First-principles data

DFT (r2SCAN) gives Sr2AuF6 in Cmce a highest phonon frequency of 484 cm-1, a highest longitudinal phonon frequency at gamma of 480 cm-1, a mean phonon frequency of 212 cm-1, a Debye temperature of the mean phonon frequency of 406 K, a widest phonon gap of 30 cm-1 and a zero point energy of 39.4 meV/atom.